Calculated properties

Formula & Symmetry & Functional & Total magnetic moment per atom [μB/atom] \\
\hline
Ba$_{2}$UO$_{5}$ & C2/c, No. 15 & HSE06 & 0.00 \\
LaThN2 & R-3m & r2SCAN & 0.00 \\